Simulation summary

Within DFT-r2SCAN, Zn4SeS3 in R3m is found to have a bulk modulus B_0 of 75 GPa.
Within r²SCAN+U, spinel CdFe2O4 in Fd-3m is found to have a bulk modulus B_0 of 170 GPa.